formula & symmetry & case & theory & remark & work function [eV] \\
\hline
Cu$_3$Sn & P6$_3$/mmc & (11$\bar{2}$0) surface, t$_{film}$ = 8.2 Å & GGA-PBEsol & - & 4.51 \\
Ti$_5$Zn$_2$Al & I4/mmm & (100) surface, t$_{film}$ = 9.9 Å & HSE & - & 3.95 \\
Ta$_2$V$_2$C$_3$ & C2/m & (001) surface, t$_{film}$ = 5.0 Å & r²SCAN & - & 3.99 \\
TaPt$_5$ & Cmmm & (010) surface, t$_{film}$ = 17.7 Å & GGA-PBEsol & - & 5.04 \\
Ba$_3$Ge$_4$ & Immm & (010) surface, t$_{film}$ = 10.0 Å & r²SCAN & - & 3.07 \\
MnFe2CoPt2 & P4mm & (110) surface, 3.7 Å film & rMS-RPBEl & - & 4.59 \\
BaLaSi$_2$ & Cmcm & (100) surface, t$_{film}$ = 9.1 Å & r²SCAN & - & 2.91 \\
AgCuAu$_2$Sn$_2$ & Cmme & (010) surface, t$_{film}$ = 13.3 Å & HSE & - & 4.53 \\
TiSn$_2$TaS$_8$ & - & neutral vacant sulfur site (next to 1 Sn and 2 Ta) in a sheet, cell size N$_{atoms}$ = 36 & rev-vdW-DF2 & doubtful & 5.62 \\
Mg4Rh3Cu & I4/mmm & (100) surface, 10.9 Å film & r2SCAN+rVV10 & - & 4.24 \\
VCr$_2$Mn$_3$ & P4/mmm & (110) surface, t$_{film}$ = 9.9 Å & BEEF-vdW & - & 4.88 \\
TbIr2B2 & Fddd & (100) surface, 4.4 Å film & r²SCAN & - & 4.30 \\
Zr$_3$PdZn$_2$ & P4/mmm & (110) surface, t$_{film}$ = 9.4 Å & GGA-PBEsol & - & 4.18 \\
V10Mo & C2/m & (001) surface, 5.6 Å film & r²SCAN & - & 3.71 \\
Hf2S3Te & C2/m & sheet, 2 layers & rVV10 & - & 5.06 \\
YPt2Al & R-3m & (11-20) surface, 4.3 Å film & r²SCAN & - & 4.25 \\
Ca6NiAs2 & P-62m & (10-10) surface, 6.8 Å film & HSE & - & 2.65 \\
Y$_2$OBr$_2$ & - & neutral vacant oxygen site in a sheet, cell size N$_{atoms}$ = 20 & AM05 & doubtful & 4.12 \\
VMo$_4$Ir$_5$ & P4/mmm & (101) surface, t$_{film}$ = 10.8 Å & r²SCAN & - & 4.41 \\
Co$_2$NiCu & P3m1 & (11$\bar{2}$0) surface, t$_{film}$ = 4.9 Å & r²SCAN & - & 4.45 \\
Ca$_2$MgAg$_3$ & P$\bar{3}$m1 & (10$\bar{1}$0) surface, t$_{film}$ = 4.3 Å & HSEsol & doubtful & 3.10 \\
SrSn$_2$Ge$_2$ & - & (11$\bar{2}$0) slab, roughly 10 angstroms thick, using the ordered phase's crystallographic axes, outermost tin atoms replaced by lead & DFT-LDA & - & 3.95 \\
TaAu & - & (101) slab, approximately 12 Å thick, {111} in cubic notation, with niobium replacing the outermost tantalum & HSE & - & 4.51 \\
Pt$_2$Pd$_3$Cu & P4/mmm & (110) surface, t$_{film}$ = 5.8 Å & vdW-DF3-opt2 & - & 5.53 \\
SrMgPdSi$_2$ & I$\bar{4}$m2 & (100) surface, t$_{film}$ = 8.5 Å & GGA-PBEsol & - & 3.57 \\
BaRuV2O8 & P-3m1 & (10-10) surface, 4.8 Å film & GGA-PBEsol & - & 4.64 \\
Nb$_4$AgSnC$_2$ & P$\bar{6}$m2 & (11$\bar{2}$0) surface, t$_{film}$ = 6.3 Å & DFT-LDA & - & 4.02 \\
Fe$_5$Co$_6$Si & Immm & (001) surface, t$_{film}$ = 5.9 Å & r²SCAN & - & 4.96 \\
Cu2Sb2S5 & - & Ti substituting for Sb in a sheet, 1 in 8 & N12 & - & 5.82 \\
CaPtAuAl$_2$ & P4/nmm & (100) surface, t$_{film}$ = 4.3 Å & r2SCAN+SOC & - & 3.25 \\
Ta$_2$VFe & Fm$\bar{3}$m & (110) surface, t$_{film}$ = 6.5 Å & HISS & - & 4.83 \\
Ti4AlC2S & P-6m2 & (11-20) surface, 4.7 Å film & DFT-LDA & - & 4.06 \\